Calculated properties

1. T-phase (P42/nmc) Hf₀.₅Zr₀.₅O₂ (001) film with 6 layers of metal ions and vacuum on both sides, indices in the a, b, c = 3.6, 3.6, 5.2 Å setting, Hf/Zr alternating plane by plane, after adsorption of 2 NH₃ per side per 26 Å² cell: one-shot HSE06 on r²SCAN+rVV10 orbitals and geometries (remark: not checked against measurements; the lowest empty level may be a vacuum state; it may have no barrier to the lower form; sensitive to the arrangement of H; only metastable; the k-mesh can miss a band edge) electron affinity referenced to the mean vacuum level of the two surfaces 0.64 eV, computed energy gap (counting any surface states) 4.5 eV
2. Hf(NH₃)F adsorbed on the Hf/N-terminated HfN(100) surface: rev-vdW-DF2 (remark: this method missed its lab check; the program warned about an electronic state) reaction energy to form it from solid hafnium and gaseous HF, NH₃ and H₂ -1.89 eV
3. O vacancy in the vicinity of the a-InGa₃Zn₂O₈/a-HfO₂ interface, site in the amorphous HfO₂ film, 5.5 Å off interface 2, CN = 4 (Hf): HSE (remark: one site in one model) total spin magnetisation in charge state 0 0.00 μ_B, closest Hf–Hf distance across the vacancy at charge 0 3.16 Å
4. the gas-phase dissociative electron attachment e⁻ + W(vinyl)F5 → WF5⁻ + C2H3: ωB97M-V//ωB97X-D3(BJ) (remark: not checked against measurements) 0 K thermochemical threshold energy -0.06 eV
5. 4H-SiC (P63mc) with Ga on 2.08% of the C sites (1.0×10²¹ cm⁻³), periodic array of neutral dopants, site beside 4 Si (hexagonal), at the undoped r2SCAN lattice, site symmetry 3m, no spin-orbit coupling: HSE06 on r²SCAN geometries (remark: not checked against measurements; another form is close in energy, and other methods may prefer it; the valence band edge is ill-defined) computed mean energy of the majority-spin Ga p level in the gap (above the valence band edge) 0.69 eV, computed bottom of the majority-spin Ga p level in the gap (above the valence band edge) 0.62 eV, computed top of the majority-spin Ga p level in the gap (above the valence band edge) 0.80 eV, occupation of the in-gap majority-spin Ga p state 100 %, share on Ga of the majority-spin Ga p level in the gap 29 %
6. gas-phase ligand exchange via proton transfer TiCl₄ + HN(CH₃)₂ → Ti(N(CH₃)₂)Cl₃ + HCl: transition-state theory with Eckart tunneling on PW6B95-D3(BJ)//ωB97X-D3(BJ) (remark: the same calculation in ωB97M-V missed its lab check on rates) log₁₀ of the second-order rate constant (cm³ molecule⁻¹ s⁻¹) in the infinite-pressure limit at 100 °C -21.1, log₁₀ of the second-order rate constant (cm³ molecule⁻¹ s⁻¹) in the infinite-pressure limit at 200 °C -19.6, log₁₀ of the second-order rate constant (cm³ molecule⁻¹ s⁻¹) in the infinite-pressure limit at 300 °C -18.6, log₁₀ of the second-order rate constant (cm³ molecule⁻¹ s⁻¹) in the infinite-pressure limit at 400 °C -17.9
7. gas-phase reaction Al(iPr-amd)(CH3)2 → Al(CH3CH(CH3)NC(CH2)NCH(CH3)CH3)(CH3) + CH4, iPr-amd: N,N'-diisopropylacetamidinate: rev-vdW-DF2//PBE0-D3(BJ) (remark: not checked against measurements) ΔH_r(T = 298 K) 129.1 kJ/mol
8. amorphous mixed oxide of indium, gallium and zinc in the atomic proportions 2:1:1, Ga atom (neighbours O at 1.81, 1.88 and 1.90 Å; nearest metal Zn at 3.14 Å; 1.75 Å from the defect) with the most spin in its sphere at an O vacancy (charge +1; the missing O was bonded to 1 In and 2 Ga; nearest metals Ga at 1.8 Å, In at 2.0 Å, Ga at 2.2 Å, Zn at 3.4 Å and In at 3.6 Å): HSE06 on r²SCAN geometries (remark: not checked against measurements; a learned potential made the glass; this method's Ga and In couplings were 30 to 70% too small in two measured radicals; the isotropic part lacks core polarization; this form is never the stable one in HSE06) a_iso for ⁶⁹Ga 1744 MHz, principal value of A(⁶⁹Ga) with the smallest magnitude 1673 MHz, gallium-69 principal hyperfine parameter A of intermediate magnitude 1676 MHz, largest-magnitude ⁶⁹Ga A-tensor principal component 1883 MHz
9. reaction Ru(Me-amd)(CO)* → Ru(Me-amd)* + CO* on Al-terminated RuAl(100), Me-amd: N,N'-dimethylacetamidinate: harmonic transition-state theory on RPBE//rev-vdW-DF2 lg(k_fwd/s⁻¹) at 200 °C -7.8, lg(k_fwd/s⁻¹) at 300 °C -3.9, lg(k_fwd/s⁻¹) at 400 °C -1.1, log10 of the site-normalized backward rate constant in s⁻¹ at unit coverages, 300 °C 11.7
10. Pt segregant at the N-terminated Cu(111)/TiN(111) coincidence interface, one solute per 0.66 nm² of interface, lattice-matched at 4:3 surface cells with a 30° twist, mismatch strain of -2.4% and -2.4% taken up by TiN: r²SCAN (remark: not checked against measurements; an idealized interface, with no sites tried inside the TiN) E_seg,FS (solute, bulk Cu substitutional site to TiN fracture surface, negative if bound) 2.84 eV
11. clean Ir(111), Zr atom (in C9H17N2Zr; bonded to 2 N and 5 C, and to 3 Ir of the surface) of reacted ZrCp(NMe2)3 (split into C9H17N2Zr (on Ir) and C2H6N (on Ir)), 0.98 nm⁻² coverage: RPBE ΔSCF on r²SCAN+rVV10 geometries (remark: not checked against measurements; other products may be lower; less sure for a transition metal in a compound) core-level Zr 3d5/2 binding-energy shift (relative to Zr bonded to 3 N and 5 C in gaseous ZrCp(NMe2)3, after adding the adsorbate-free surface's work function) 0.06 eV
12. amorphous HfO2 with 6.7 OH per nm², (cyclopentadienyl)tris(dimethylamido)hafnium adsorbed on a full inhibitor layer of pyrrole (bound by pyrrole + OH* → C4H4N* + H2O; 3.3 per nm²), 1.19 nm² cell, gas at 10 Pa: transition-state theory on rev-vdW-DF2//r²SCAN+rVV10 (remark: not checked against measurements; one patch of a glass that a learned potential made; with estimated vibrations) lg θ_eq for molecular adsorption at 250 °C, with no reactions considered -7.8
13. water attack on the SiN_x model cluster Si(NH₂)F₂-NHSiH₃ in the aqueous phase with rupture of the Si–N bond, microsolvated by 3 additional waters, in pure water, associative channel: PBE0-D3(BJ)/SMD//B3LYP-D4 (remark: this method missed its lab check; in ωB97M-V/SMD it lies below a neighboring minimum, so is no barrier from that side) G(TS3, 2 H transfers) − ΣG(isolated reactants) at 25 °C 23.8 kJ/mol
14. P at the (112̄3)[11̄00] symmetric tilt grain boundary in hcp Ru, substitutional (Ru replaced), solute loading 3.63 atoms per nm²: PBEsol + Landauer transport (remark: the same calculation in r2SCAN missed its lab check on pure metals' clean boundaries; the solute changed the boundary's structure; may not be converged) ΔRA relative to the clean boundary 0.214 fΩ m², area-normalized resistance 0.862 fΩ m², average probability of electron reflection 59.9 %, G/A (Landauer) 0.6947 ×10¹⁵ S/m²
15. gaseous Ru(EtCp)2: PBE0-D3(BJ) molecular dipole moment 0.11 D, HOMO level -5.91 eV, computed H-L gap 5.73 eV, zero-point energy 741.9 kJ/mol, S°(298 K) 490 J/(mol K)
16. isolated neutral Cl–Os diatomic system, lowest state identified, atoms colliding head-on, vs. initial relative kinetic energy: scalar-relativistic MP2 (remark: not checked against measurements) r_min at 300 eV 0.829 Å
17. NiAs-type BiNi, relaxed using the r2SCAN functional: LAK + Boltzmann transport with a constant mean free path (remark: the same calculation in r2SCAN missed its lab check) ordinary Hall coefficient for B ∥ a and ω_cτ ≪ 1 at 295 K (R_H < 0 for electrons) -0.465 ×10⁻¹⁰ m³/C, ordinary weak-field Hall coefficient at 295 K with the field along the c axis (negative for electron-like carriers) -1.54 ×10⁻¹⁰ m³/C, ordinary Hall effect (OHE) coefficient averaged over orientations at 295 K (weak field, negative for electrons) -0.824 ×10⁻¹⁰ m³/C
18. amorphous InGaZnO4 (cooled at 3 K/ps), H atom (of a hydroxyl; nearest O at 0.976 and 2.15 Å; its O has Ga at 1.94 Å (which has 4 O), In at 2.29 Å (5 O), In at 2.59 Å (6 O)) at an O vacancy holding two H (charge +2; as one H on metal and a hydroxyl; the missing O was bonded to 2 In, 1 Ga and 1 Zn; nearest metals Ga at 1.9 Å, Zn at 2.1 Å, In at 2.3 Å, In at 2.5 Å and Zn at 3.3 Å): LAK on r²SCAN geometries (remark: such values missed their lab check, which had only other elements; a learned potential made the glass) ²H NMR quadrupolar coupling parameter C_Q 0.264 MHz, quadrupolar asymmetry parameter η_Q 0.06
19. amorphous mixed oxide of indium, gallium and zinc in the atomic proportions 3:1:2, Zn atom (bonded to 4 O; 2.29 Å from the defect) at an O vacancy holding one H (charge +1; as H on metal; the missing O was bonded to 1 In and 3 Zn; nearest metals Zn at 2.0 Å, In at 2.1 Å, Zn at 2.4 Å, Zn at 2.5 Å and Zn at 3.4 Å): LAK on r²SCAN geometries (remark: such values missed their lab check; a learned potential made the glass) ⁶⁷Zn quadrupole coupling constant (C_Q) 36.4 MHz
20. gas-phase reaction BCl2(OiPr) → BHCl2 + Me2CO: ωB97M(2)//PBE0-D3(BJ) (remark: not checked against measurements) ΔH^‡(298 K), single step 211.2 kJ/mol
21. one Y atom on free-standing pristine monolayer 1H-WS2: RPBE on r²SCAN+rVV10 geometries (remark: not checked against measurements; assumes that the spin changes freely) penetration barrier through the sheet from the landing site 5.95 eV
22. one strontium atom on an unsupported, defect-free hexagonal bilayer of SiO₂: rev-vdW-DF2 on r²SCAN+rVV10 geometries (remark: not checked against measurements) penetration barrier through the sheet from the landing site 1.61 eV
23. amorphous hydrogenated silicon-rich nitride (SiN:H) with 13 atomic percent hydrogen (simulation cell Si₅₂N₅₆H₁₆), reaction Si-N + H2 → Si-H + H-N of one molecule with one Si-N bond, for one representative 1.75 Å Si–N bond, attacked Si coordinated by 4 N, leaving N by 3 Si, at 125° and 127° to the breaking bond: r²SCAN on r²SCAN+rVV10 geometries (remark: not checked against measurements; the glass is a bond-switching model) reactant complex energy with respect to the isolated molecule and the empty glass -0.04 eV
24. gas-phase electron-impact dissociative ionization SiO(OH)₂ + e⁻ → OH⁺ + SiO(OH) + 2e⁻: CCSD(T)//ωB97X-D3(BJ) (remark: not checked against measurements) 0 K thermochemical threshold energy 18.36 eV
25. the fcc Cu(111) / 7.5 Si atoms per nm² / fcc Cu(111) junction, listed from the bottom up, close-packed rows parallel, the two leads twinned: RPBE (remark: the same calculation in r2SCAN missed its lab check; an idealized interface; the parted faces rebuild; a lower structure may exist) work of separation W_sep at the weakest plane 1.80 J m-2
26. an isolated pair of neutral Zn and Se atoms, lowest electronic state found, relative to the separate atoms: scalar-relativistic ωB97M-V (remark: not checked against measurements) E_int at R = 1.2 Å 39.81 eV, E_int at R = 1.3 Å 24.89 eV, E_int at R = 1.4 Å 15.28 eV, E_int at R = 1.5 Å 9.006 eV, E_int at R = 1.6 Å 4.928 eV, E_int at R = 1.8 Å 0.697 eV
27. aqueous cleavage of the Si-O bond of Si(CH3)-O at a corner of the cage Si4O6, whose other corners bear H (a cluster model of a low-k organosilicate) by water (helped by H3PO4), direct mechanism with no adduct intermediate, 3 additional explicit waters, etchant concentration 1 mol/L: ωB97M-V/C-PCM//B3LYP-D4 (remark: this method missed its lab check; the change with temperature is unreliable) log₁₀(k_TST/s⁻¹) per bond (80 °C, [etchant] = 1 M) -0.4, log₁₀(k_TST/s⁻¹) per bond (160 °C, [etchant] = 1 M) 0.1
28. the reaction cyclo[C(CH2CH3)CH2CH2CH2CH2]* → cyclo[C(CH2CH3)CH2CH2CH2CH]* + H* on Rh(111): rev-vdW-DF2 (remark: not checked against measurements) reaction energy with each species adsorbed separately -0.52 eV
29. LiF surface with (100) orientation, reaction Li* + F* + H2(g) → Li vacancy + LiH(g) + HF(g) at a top Li atom (originally bonded to 5 F), surface area of 1.18 nm² per cell: rev-vdW-DF2//r²SCAN+rVV10 (remark: r2SCAN+rVV10 missed its lab check on which materials etch) overall reaction energy per atom removed 5.92 eV
30. CH3C(CH3)NH adsorbed on N-terminated ε-TaN(10-11): detailed balance with unit sticking on RPBE//rev-vdW-DF2 (remark: the same calculation in rev-vdW-DF2 missed its lab check on binding energies) base-10 logarithm of the desorption rate constant in s⁻¹ at 200 °C 2.4, base-10 logarithm of the desorption rate constant in s⁻¹ at 300 °C 5.2, base-10 logarithm of the desorption rate constant in s⁻¹ at 400 °C 7.2
31. BN (F4̄3m), S_N at the (111) intrinsic stacking fault, in the q = +1 charge state: HSE06 on r²SCAN geometries (remark: not checked against measurements) dopant segregation energy at the site closest to the fault plane, taken from the side of the polar fault with the lower dopant energy, negative values meaning segregation is favored -0.082 eV, dopant segregation energy at the most favorable site near the fault, taken from the side of the polar fault with the lower dopant energy, negative values meaning segregation is favored -0.115 eV
32. isolated neutral Sc–Ni diatomic system, lowest state identified, atoms colliding head-on, vs. initial relative kinetic energy: scalar-relativistic CCSD(T) (remark: not checked against measurements) r_min at 1 eV 1.533 Å, r_min at 3 eV 1.455 Å, r_min at 10 eV 1.310 Å, r_min at 30 eV 1.131 Å, r_min at 100 eV 0.902 Å, r_min at 300 eV 0.697 Å